Computed values

At the DFT (r2SCAN) level, Cd4HgZnTe6 (space group P3m1) (remark: without LO-TO splitting) shows a top zone-centre optical mode of 181 1/cm.

According to MS2, YAlGeO5 (space group Pbam) has a computed bandgap of 4.43 eV.

At the vdW-DF3-opt2 level, AgSn2Sb (space group R-3m) (-1% biaxial strain in the (0001) plane) shows an electronic density of states near the Fermi level (within about 0.2 eV) of 0.426 states/eV per atom and a Fermi-surface average of vF of 9.480 10⁵ m/s.

At the DFT (LDA) level, LiAu2Al (space group Fm-3m) shows an E_f of -0.60 eV/atom.